bare Cu(111) versus amorphous SiO2 with 4.1 OH per nm², initial uptake of bis(N,N'-diisopropylacetamidinato)cobalt with no inhibitor, precursor at 10 Pa; transition-state theory on r²SCAN+rVV10 (no better than guessing on published processes) (remark: this method missed its lab check on sticking probabilities; first steps on ideal surfaces, not a film's selectivity; one patch of a glass that a learned potential made; the slab has a lower form; this approach missed its lab check on selectivity; uptake on Cu(111) may be too high; uptake on SiO2 is rough); log10 of the ratio of the uptake rate on Cu(111) to that on SiO2 at 150 °C: 2.3; log10 of the ratio of the uptake rate on Cu(111) to that on SiO2 at 250 °C: 3.1; log10 of the ratio of the uptake rate on Cu(111) to that on SiO2 at 350 °C: 4.3